Crystal	Symmetry	Functional	Remark	B/G	Longitudinal speed of sound [km s⁻¹]	Transverse elastic wave velocity v<sub>t</sub> [km s⁻¹]	Average sound velocity [km s⁻¹]	Debye temperature [K]	Glass limit of κ<sub>lat</sub> [W/(m·K)]
TaLu<sub>3</sub>O<sub>7</sub>	P-1, triclinic	r2SCAN meta-GGA	-	1.94	5.48	3.03	3.38	431	1.2
Al<sub>2</sub>Mn<sub>2</sub>Ca<sub>4</sub>O<sub>11</sub>	Fmmm, orthorhombic	r2SCAN+U	-	1.89	8.38	4.67	5.20	698	2.0
C<sub>14</sub>H<sub>18</sub>	P2<sub>1</sub>/c, monoclinic	r2SCAN+rVV10	-	1.89	4.05	2.25	2.51	373	1.2
AlPdCoTi	F-43m, cubic	r2SCAN meta-GGA	metallic, and in good metals electrons carry most of the heat	2.08	6.20	3.36	3.75	464	1.2
Mn2Co2NiIrGa2	P-4m2	r2SCAN meta-GGA	metallic, and in good metals electrons carry most of the heat	2.08	5.47	2.96	3.30	426	1.2
Bi<sub>3</sub>As	R3m, rhombohedral	r2SCAN+rVV10	metallic, and in good metals electrons carry most of the heat	2.19	2.61	1.39	1.55	146	0.30
EuIBr	Pnma, orthorhombic	r2SCAN+rVV10	-	2.10	3.02	1.63	1.82	171	0.35
Ir<sub>5</sub>WTa<sub>4</sub>	P4/mmm, tetragonal	r2SCAN meta-GGA	metallic, and in good metals electrons carry most of the heat	2.35	4.93	2.57	2.87	342	0.90
In<sub>2</sub>BaSi<sub>2</sub>	Cmcm, orthorhombic	r2SCAN meta-GGA	metallic, and in good metals electrons carry most of the heat	1.90	4.07	2.27	2.52	249	0.53
Ga<sub>3</sub>IrSr<sub>4</sub>	Pmm2, orthorhombic	r2SCAN meta-GGA	metallic, and in good metals electrons carry most of the heat	1.79	3.50	1.98	2.20	212	0.43
TaCu<sub>2</sub>SmSr<sub>2</sub>O<sub>8</sub>	P4/mmm, tetragonal	r2SCAN meta-GGA	-	1.88	6.02	3.36	3.74	478	1.3
TaZr<sub>2</sub>S<sub>6</sub>	C2/m, monoclinic	r2SCAN+rVV10	metallic, and in good metals electrons carry most of the heat	1.45	4.08	2.45	2.71	290	0.64